DFT results

At the DFT-r2SCAN level, Ta2W3CN4 in P-6m2 (-1% biaxial strain in the (11-20) plane) shows a lattice parameter a of 2.902 angstrom, a c-axis length of 14.24 angstrom, a density ρ of 15.56 g/cc, an average nearest-neighbor distance ⟨d_NN⟩ of 2.171 angstrom, a minimum distance from Ta to its nearest neighbors of 2.199 angstrom and a maximum first-shell bond length around tantalum of 2.291 angstrom.
At the DFT-r2SCAN level, TaSbSe5 in I4mm shows an average DOS within approximately ±0.2 eV of the Fermi level of 0.423 states/eV per atom.
According to PET-OMAD-S (machine-learned potential), TiSiC2 in P3m1, No. 156 (+1.6% biaxial strain in (0001), no Poisson relaxation) has an energy relative to the unstrained structure of 7.786 meV per atom and a half-trace of the in-plane stress tensor (compression negative) of 6.468 GPa.
According to PET-OMAD-S (machine-learned potential), Sn (elemental tin) in I4/mmm, No. 139 has a Voigt–Reuss–Hill shear modulus of 13.35 GPa, an E_Hill of 35.79 GPa, a C11 of 51.76 GPa, a C12 of 30.17 GPa, a C13 of 26.79 GPa and a C33 of 65.45 GPa. Experiment gives Sn (body-centred tetragonal, I41/amd) a Young's modulus of 55 GPa. Experiment gives Sn (tetragonal, I41/amd) a shear modulus of 20.4 GPa (polycrystal).